Calculated properties

reaction Ir(EtCp)(cod)(g) + SiHCl3(g) + 7/2 H2(g) → IrSi(s) + cyclo[C(CHCH3)CHCHCHCH](g) + 2 C2H4(g) + C2H2(g) + 2 CH4(g) + 3 HCl(g), cod: 1,5-cyclooctadiene by ωB97M(2) with measured sublimation enthalpies and rev-vdW-DF2's formation energy of the solid (remark: the same calculation in ωB97M-V missed its lab check) -> ΔH_rxn(298 K) 3.99 eV
CNH/ScSi(010) (Sc/Si-terminated, axis convention c < a < b) by optB88-vdW//rev-vdW-DF2 (remark: the same calculation in rev-vdW-DF2 missed its lab check) -> formation energy taking CH4(g), NH3(g) and H2(g) as reference states 1.29 eV
O_i defect in amorphous In-Ga oxide, cation ratio In:Ga = 2:1, at a site where it rests at charge 0 as a peroxide ion, with O bonded to Ga at 1.86 Å, In at 2.17 Å, and O bonded to In at 2.22 Å, In at 2.52 Å by HSE06 (relaxed in HSE06) (remark: a learned potential made the glass; not checked against measurements, and a related check on crystals missed; one site in one model; includes a lasting rearrangement of the glass) -> (2-/0) charge transition level above the VBM 1.39 eV
the gas-phase reaction BMe3 → BMe2 + Me by ωB97M-V//PBE0-D3(BJ) (remark: not checked against measurements) -> bond dissociation enthalpy at 298 K 439.2 kJ/mol, reaction Gibbs free energy at 298 K and 1 bar 390 kJ/mol, reaction Gibbs free energy at 500 K and 1 bar 355 kJ/mol, reaction Gibbs free energy at 700 K and 1 bar 320 kJ/mol
bare Mo(110), S atom (bonded to 3 O and C) of intact adsorbed MeSO3H, coverage 0.89 per nm² by r2SCAN+rVV10 (remark: at best metastable, as a reacted form is lower) -> shortest S–O bond length 1.46 Å, largest bond length d(S–O) 1.55 Å, bond length d(S-C) 1.75 Å, vertical position with respect to the top non-H surface atom prior to adsorption 3.0 Å
hydroxylated α-Al2O3(0001), with 15.3 bridging OH per nm², surface O atom (bonded to H and Al, and to Al of the adsorbate; donating 2 H bonds to O; 0.2 Å above the adsorbate-free surface's top heavy atom) beside the adsorbed product of the step O-H* + O-AlEt2* → (O)2AlEt* + C2H6 (earlier: AlEt3 monomer binds at O-H and loses Et as C2H6), coverage 0.73 per nm² by r2SCAN on r2SCAN+rVV10 geometries (remark: the product may have lower forms) -> O Bader charge (ground state) -1.56 e, Q_Bader of O (final state, incl. core-hole charge) -0.97 e
breaking of the Si-O bond in a cluster model of SiO2, Si(OSiH3)(OH)2-OSiH3, on reaction with HF in the aqueous phase, 1 further explicit water, etchant at 1 mol/L, associative path by DLPNO-CCSD(T)/CBS//B3LYP-D4 plus ωB97M-V/SMD solvation (remark: this method missed its lab check) -> Gibbs energy of activation at 25 °C taken as the largest increase from the reactants or any preceding minimum 88.5 kJ/mol, log10 of the pseudo-first-order Eyring rate constant per bond in s⁻¹ at 25 °C and 1 mol/L etchant -2.7
Cl_O defect in amorphous InGaZnO4, mean over sites, Fermi level at the conduction band minimum, against ½Cl2 and ½O2 by HSE06 (relaxed in HSE06) (remark: a learned potential made the glass; not checked against measurements; some of its traps are shallow in r2SCAN, and may ionise in a larger cell) -> E_f (q = -1) 3.13 eV
orthorhombic La3Sn5 in Cmcm, r2SCAN structure, axes b < a < c by DFT (PBEsol) -> specific Sharvin conductance, (111) plane 0.282 ×10¹⁵ S/m²
isolated slab with 6 metal-atom layers built from bulk P42/nmc HfO2 in the (110) orientation, indexed on a 3.6 × 3.6 × 5.2 Å cell, with 3 H2O taken up on each face per 26 Å² cell by one-shot HSE06 on r2SCAN+rVV10 orbitals and geometries (remark: not checked against measurements; some molecules are loosely bound and turn easily; the bare film was held to its symmetry; sensitive to the arrangement of H) -> IP − IP_bare (each from the bulk valence band edge and averaged over both faces) -2.23 eV
(Al, Ta) co-doped rutile TiO2 with 1 Al and 1 Ta on Ti sites in 16 formula units, lowest arrangement found, stress-free, space group Fmmm by DFT (PBEsol) (remark: not checked against measurements) -> lowest optical phonon frequency ω(Γ) for the 48-atom cell with no LO-TO correction 49 1/cm, maximum optical phonon frequency at Γ (48-atom cell, LO–TO splitting neglected) 811 1/cm
gaseous Al2(C9H10NO)2(Me)4 (C9H10NO has SMILES [O-]C1CCCc2cccnc21), from the crystal with space group C2, 1 formula unit per primitive cell, an ordered model of a disordered crystal by rev-vdW-DF2 -> dipole moment 0.01 D, mean bond length ⟨d(Al–N)⟩ 2.164 Å, mean bond length ⟨d(Al–O)⟩ 1.925 Å, mean bond length ⟨d(Al–C)⟩ 1.994 Å
a-InGaZnO (In:Ga:Zn = 1:1:4), O atom (bonded to 1 In, 1 Ga and 2 Zn; 3.38 Å from the defect) at an O vacancy (charge 0; the missing O was bonded to 4 Zn; nearest metals Zn at 1.5 Å, Zn at 1.8 Å, Zn at 1.9 Å, Zn at 2.8 Å and Zn at 3.3 Å) by DFT (r2SCAN) (remark: such values missed their lab check; a learned potential made the glass) -> C_Q(¹⁷O) 1.52 MHz, EFG asymmetry parameter η 0.80
amorphous SiO2 with 4.1 Si-CH3 per nm², etch step (*O)2Si(CH3)2 + HF(g) + HF(g) → (*O)2SiF(CH3) + CH4(g) + HF(g) (HF replacing CH3, with a second HF as the proton's relay), at the Si that starts bonded to O at 1.64, O at 1.65, C at 1.84 and C at 1.85 Å, whose 1.85 Å bond breaks, 1.45 nm² cell by r2SCAN+rVV10 (remark: this method missed its lab check on barriers; may include the release of crowding strain; one patch of a glass that a learned potential made; one site of one small amorphous model) -> activation energy from the adsorbed state 1.97 eV, saddle-point energy relative to the separated-reactant asymptote 1.02 eV, reverse barrier from the adsorbed products 3.25 eV
amorphous oxide of In and Zn in the atomic ratio 2:1, O atom (bonded to 3 In; 2.74 Å from the defect) at an O vacancy holding one H (charge +1; as H on metal; the missing O was bonded to 3 In; nearest metals In at 1.8 Å, In at 2.1 Å, In at 3.5 Å, In at 3.6 Å and In at 3.6 Å) by DFT (r2SCAN) (remark: such values missed their lab check; a learned potential made the glass; includes a lasting rearrangement of the glass) -> C_Q(¹⁷O) 5.34 MHz, EFG asymmetry parameter η 0.70
wurtzite GaN in P63mc, As on N's site next to interstitial Ga, charge +1, atom: Ga with 2 N at 1.96 to 1.97 Å, 3 Ga at 2.15 to 2.67 Å and 1 As at 2.43 Å, part of the defect by HSE06 ΔSCF on r2SCAN geometries (remark: such values missed their lab check, which had only other elements) -> Ga 2p binding energy shift with respect to the pristine bulk 0.44 eV
isolated Ag⁰–Hg⁰ atom pair, lowest electronic state found, spin-unrestricted by scalar-relativistic r2SCAN -> Nα − Nβ at R = 0.4 Å 1, Nα − Nβ at R = 0.45 Å 1, Nα − Nβ at R = 0.6 Å 1, Nα − Nβ at R = 0.7 Å 1, Nα − Nβ at R = 0.8 Å 1, Nα − Nβ at R = 0.9 Å 1
the intermediate in the aqueous cleavage of the Si-N bond of SiH3-NHSiH3 (a cluster model of hydrogen-rich nitride or polysilazane) by HF2⁻, 3 further explicit waters, etchant at 1 mol/L, associative path; at this point: adduct by ωB97M-V/SMD//B3LYP-D4 -> Si-N Wiberg bond order (bond to the leaving group) 0.36, q_IAO(central Si) 1.04 e, q_IAO(leaving N) -0.96 e, Wiberg bond order of the new Si–F bond 0.47
polar orthorhombic (Pca21) ZrO2 with Si on 6.25% of the cation sites and uncompensated vacancies on 1.56% of the O sites, stress-free, one quasi-random Zr30Si2O63 cell by DFT (r2SCAN) (remark: not checked against measurements) -> bulk modulus K (VRH) 186 GPa, isotropic aggregate shear modulus, (GV + GR)/2 83 GPa
gas-phase ion-pair formation e⁻ + SiH3(OiPr) → SiH2(OiPr)⁺ + H⁻ + e⁻ by PBE0-D3(BJ)//ωB97X-D3(BJ) (remark: not checked against measurements) -> 0 K thermochemical threshold energy 9.99 eV
the reaction Si2H6* → SiH3SiH2* + H* on Si-terminated tetragonal MoSi2(112) precovered with 19.4 Mo per nm², 1.24 nm² cell by r2SCAN+rVV10//rev-vdW-DF2 (remark: the same calculation in rev-vdW-DF2 missed its lab check on clean surfaces' barriers; an adsorbed state may be short-lived; a pose with a barely broken bond is lower; the surface itself rearranges; the layer rearranges into a lower form than its reference; only an estimate, as no saddle converged) -> reverse reaction barrier with respect to separately adsorbed products 1.14 eV
La replacing Si in the TaN(001) / a-SiO2 / TaN(001) stack with 4.0 O atoms per nm² in excess, 3.7 Å from the electrode's outer plane at interface 1, in the amorphous SiO2, at a site bonded to 4 O, 8.0×10¹³ per cm² by LAK (remark: one site in one model; includes another atom's leaving its site; not checked against measurements) -> formation energy at the electrode's Fermi level (against double hcp La and Si) -3.24 eV
gas-phase reaction AlMe2(OiPr) + H2O → AlMe(OH)(OiPr) + CH4 by PBE0-D3(BJ) (remark: not checked against measurements; the reactants first form a complex; the barrier from the reactants' complex may be much higher) -> one-step enthalpic barrier at 298 K, measured from the isolated reactants -15.4 kJ/mol, ΔS‡ (298 K, 1 bar), one step, relative to separated reactants -155 J/(mol K)
Zr5Te4 in I4/m, r2SCAN structure by hybrid DFT (HSE06) -> ρλ along the a axis at constant λ 24.5 ×10⁻¹⁶ Ω m², ρλ along the c axis at constant λ 26.1 ×10⁻¹⁶ Ω m², resistivity times electron mean free path (same λ for all states, from the directional mean of the conductivity) 25.0 ×10⁻¹⁶ Ω m²
gas-phase dissociative electron attachment e⁻ + SnMe2I2 → SnMeI2 + CH3⁻ by r2SCAN-D4//ωB97X-D3(BJ) (remark: not checked against measurements) -> 0 K thermochemical threshold energy 2.60 eV
gas-phase reaction GeMe3(NEtMe) → GeHMe3 + MeN=CHMe by ωB97M-V//PBE0-D3(BJ) (remark: not checked against measurements) -> ΔH_298K for the reaction 83.2 kJ/mol, reaction Gibbs free energy at 298 K and 1 bar 34 kJ/mol, reaction Gibbs free energy at 500 K and 1 bar -1 kJ/mol, reaction Gibbs free energy at 700 K and 1 bar -36 kJ/mol
isolated O⁰–Cd⁰ atom pair, lowest electronic state found, head-on collision, by centre-of-mass energy by scalar-relativistic MP2 (remark: not checked against measurements) -> turning-point distance for a collision energy of 1 eV 1.542 Å, turning-point distance for a collision energy of 3 eV 1.461 Å, turning-point distance for a collision energy of 10 eV 1.309 Å, turning-point distance for a collision energy of 30 eV 1.119 Å, turning-point distance for a collision energy of 100 eV 0.876 Å, turning-point distance for a collision energy of 300 eV 0.663 Å
TS for inward diffusion of F at Si-terminated CoSi2(111), the most weakly bound atom of an adsorbed layer of 4.0 F atoms/nm² (2 per cell), with the others left on the surface, between its most stable site on the surface and that up to 2.58 Å deep by rev-vdW-DF2 -> wavenumber ν̃ of the lower of two localised F modes across the path in a static lattice 240 1/cm, F local vibrational mode (LVM) frequency, higher of two normal to the migration path, host frozen 285 1/cm
HfCl4 adsorbed on the bare (111) facet of Cu, coverage 1.14 per nm², intact by r2SCAN+rVV10 (remark: this method missed its lab check) -> electronic adsorption energy ΔE_ads, exothermic negative -1.23 eV
Si-Si scission by HF2⁻(aq) (Si model cluster: SiH(OH)2-SiH3), 3 further explicit waters, etchant at 1 mol/L, associative path by PBE0-D3(BJ)/SMD//B3LYP-D4 (remark: this method missed its lab check) -> ΔG of the reactant complex vs. separated reactants (25 °C) 6.7 kJ/mol, ΔG‡(TS1) vs. separated reactants (Si–F formation, 25 °C) 51.2 kJ/mol, ΔG(INT1, adduct) at 25 °C relative to separated reactants 32.0 kJ/mol, Gibbs energy change from the separated reactants to transition state 2 (Si–Si bond scission) at 25 °C 57.7 kJ/mol, second-intermediate free energy referenced to the free reactants (bond broken, entering group bonded to the centre, 25 °C) 29.8 kJ/mol, ΔG‡ for H transfer via TS3 measured from the separated reactants at 25 °C 34.2 kJ/mol
reaction Ta(N(CH3)2)2(NH2)* → Ta(N(CH3)2)2* + NH2* on N-terminated ε-TaN(10-11) by optB88-vdW//rev-vdW-DF2 (remark: the same calculation in rev-vdW-DF2 missed its lab check) -> Ea from the adsorbed reactant 0.75 eV
one Mg atom on free-standing nanoporous graphene with a F-terminated one-ring pore (6 C atoms removed, 6 rim atoms each bonded to one F) by rev-vdW-DF2 on r2SCAN+rVV10 geometries (remark: the same calculation in r2SCAN+rVV10 missed its lab check) -> ETS − E_free atom for penetration through the sheet 0.30 eV, energy relative to an adatom on the pristine sheet at the transition state for passing through 0.46 eV